| Crystal | Symmetry | Case | Method | Remark | Result |
|---|---|---|---|---|---|
| γ′-TiCo3 | - | (110) plane strained biaxially by -1.5% | MEAM (force field) | - | E_strain 5.911 meV per atom; mean in-plane normal stress in the tension-positive convention -5.467 GPa |
| RuAl2 | Fddd, no. 70 | under biaxial strain of +2% in the (001) plane, other dimensions fixed | DFT-PBEsol | - | E_strain 13.43 meV per atom; mean in-plane normal stress in the tension-positive convention 7.434 GPa |
| In2Al4As5Bi | P3m1, no. 156 | (0001) plane strained biaxially by -0.75% | AM05 | - | E_strain 1.205 meV per atom; mean in-plane normal stress in the tension-positive convention -0.978 GPa |
| TiIrCu4 | F-43m, no. 216 | (001) plane strained biaxially by +2.4% | PET-OMat-S (machine-learned potential) | - | E_strain 12.51 meV per atom; mean in-plane normal stress in the tension-positive convention 6.268 GPa |
| KTlCl4 | I41/a, no. 88 | (100) plane strained biaxially by +1.5% | PET-MAD-S 1.6 (machine-learned potential) | - | E_strain 0.625 meV per atom; mean in-plane normal stress in the tension-positive convention 0.226 GPa |
| Ir6NiRu | Cmmm, no. 65 | (001) plane strained biaxially by -1.2% | DFT-r2SCAN | - | E_strain 9.645 meV per atom; mean in-plane normal stress in the tension-positive convention -9.179 GPa |
| cubic KTaO3 | - | (110) plane strained biaxially by -1% | DFT-r2SCAN | - | E_strain 3.676 meV per atom; mean in-plane normal stress in the tension-positive convention -4.400 GPa |
| α-Ti3AlC2 | - | (11-20) plane strained biaxially by -3% | PET-MAD-S 1.6 (machine-learned potential) | - | E_strain 26.94 meV per atom; mean in-plane normal stress in the tension-positive convention -11.83 GPa |
| TaPt6Sn | P4/mmm | -4.5% biaxial strain in the (001) plane | PET-OMat-S (machine-learned potential) | - | E_strain 69.43 meV per atom; mean in-plane normal stress in the tension-positive convention -16.49 GPa |
| NiAs-type AlAs | - | (0001) plane strained biaxially by +2% | GFN1-xTB (tight binding) | doubtful: it relaxed to a cell whose proportions differ from the given one's by over 8% | E_strain 5.829 meV per atom; mean in-plane normal stress in the tension-positive convention 2.868 GPa |
| KAlSiO4 | I-4, no. 82 | (001) plane strained biaxially by -0.5% | PET-MAD-S 1.6 (machine-learned potential) | - | E_strain 0.260 meV per atom; mean in-plane normal stress in the tension-positive convention -0.537 GPa |
| In2TiF6 | P-3m1, no. 164 | +0.8% [1-100] uniaxial strain | WC | - | E_strain 0.051 meV per atom; uniaxial stress (tension positive) 0.135 GPa |